DFT results

Within rev-vdW-DF2, Pt(111) covered with a layer of atomic O (14.8 O atoms per nm²) (remark: this method missed its lab check on pure metals; metastable, as a structure with a displaced host atom lies over 1 eV lower) is found to have a reaction energy per O atom for H2O(g) → O* + H2(g), negative if exothermic of 2.06 eV.